Simulation summary

With hybrid DFT (HSE06), we obtain for the V_Si–C_Si pair in 3C-silicon carbide [F-43m, #216] (global-minimum configuration found for each charge state) (remark: the spin is unsure; not checked against measurements) a P_min (q = 0), lowest principal value of the elastic dipole tensor Pij (P > 0 for expansion) of -14.4 eV, a median of the three elastic dipole tensor eigenvalues for the defect with charge 0 (positive when the crystal tends to expand) of -9.8 eV and a largest principal value of the elastic dipole tensor in charge state 0 (positive for lattice expansion) of -4.8 eV.
Calculations on the V_O–Ca_Hf pair in monoclinic hafnium oxide [P21/c, #14] (global-minimum configuration found for each charge state) with DD-r²SCAN (remark: not checked against measurements) yield a lowest principal elastic dipole moment at charge -2 and EF = Ev (positive sign: defect expands the lattice) of 4.3 eV, a middle principal elastic dipole moment at charge -2, Fermi level at VBM (sign convention: positive expands the crystal) of 7.0 eV and a largest elastic dipole eigenvalue at charge -2, Fermi energy at the valence-band maximum (positive if the lattice expands) of 16.7 eV.
Calculations on the Ga_Al–Cl_O pair in alpha-alumina [R-3c, #167] (global-minimum configuration found for each charge state) with DFT (r2SCAN) (remark: not checked against measurements) yield a lowest principal elastic dipole moment at charge -1 and EF = Ev (positive sign: defect expands the lattice) of 25.0 eV, a middle principal elastic dipole moment at charge -1, Fermi level at VBM (sign convention: positive expands the crystal) of 43.9 eV and a largest elastic dipole eigenvalue at charge -1, Fermi energy at the valence-band maximum (positive if the lattice expands) of 50.9 eV.
Calculations on the Cu_i–C_O pair in quartz (silica) [P3221, #154] (global-minimum configuration found for each charge state) with DFT (r2SCAN) (remark: not checked against measurements) yield a lowest principal elastic dipole moment at charge -1 and EF = Ev (positive sign: defect expands the lattice) of 3.3 eV, a middle principal elastic dipole moment at charge -1, Fermi level at VBM (sign convention: positive expands the crystal) of 5.4 eV and a largest elastic dipole eigenvalue at charge -1, Fermi energy at the valence-band maximum (positive if the lattice expands) of 10.5 eV.
Calculations on the V_Ga–Sn_Ga pair in gallium nitride (global-minimum configuration found for each charge state) with DD-r²SCAN (remark: not checked against measurements) yield a lowest principal elastic dipole moment at charge -1 and EF = Ev (positive sign: defect expands the lattice) of 8.4 eV, a middle principal elastic dipole moment at charge -1, Fermi level at VBM (sign convention: positive expands the crystal) of 10.3 eV and a largest elastic dipole eigenvalue at charge -1, Fermi energy at the valence-band maximum (positive if the lattice expands) of 12.8 eV.